## UPdSn (P63/mmc), (10-10) surface, 12.8 Å film
PET-OMat-S (machine-learned potential) results
E$_{surf}$: 1.04 J/m2

## tetragonal Ti$_2$Ni$_2$Ga (P4/mbm), (101) facet, 9.6 Å slab
DFT (r2SCAN) results
electronic density of states near the Fermi level (within about 0.2 eV): 0.697 states/eV per atom

## Rh4CoGa5 (P4/mmm), (110) surface, 6.3 Å film
DFT-PBEsol results
total magnetic moment per atom: 0.02 μB/atom

## cubic Ca$_3$Ni$_4$Si$_4$ (I$\bar{4}$3m), Si$_{Ni}^{0}$ defect, 33-atom supercell
optB86b-vdW results
electronic density of states near the Fermi level (within about 0.4 eV): 0.473 states/eV per atom

## monoclinic Pd$_2$SeS$_3$ (P2$_1$), (100) facet, 5.8 Å slab
rev-vdW-DF2 results
ionization potential (IP): 5.42 eV

## monoclinic Na$_4$FeO$_3$ (Cc), V$_{Na}^{0}$ defect (site 4 of 4), 32-atom supercell
DFT (r2SCAN) results
remark: doubtful: the run may have ended in a false, metastable or unconverged electronic or spin state
calculated largest gap near E$_F$: 0.568 eV
calculated energy gap between occupied and unoccupied states: 0.133 eV

## orthorhombic NbSe$_5$ (Cmcm), 2D sheet, number of layers: 1
r²SCAN+D3(BJ) results
mean distance to the closest neighbouring atom: 2.509 Å
thickness d from the bottommost to the topmost atom: 4.799 Å
lattice parameter along the a axis: 3.515 Å
unit-cell edge length b: 12.50 Å

## trigonal Cd$_5$ZnSe$_6$ (P31m)
DFT (r2SCAN) results
lattice parameter along the a axis: 7.417 Å
lattice constant c: 6.999 Å
ρ$_{calc}$: 5.484 g cm⁻³
mean distance to the closest neighbouring atom: 2.572 Å
shortest interatomic distance d$_{min}$: 2.466 Å